Task: estimate the DFT (r2SCAN) result for YZnSbO (space group R-3m, No. 166).
Answer: mean atomic volume 20 Å3/atom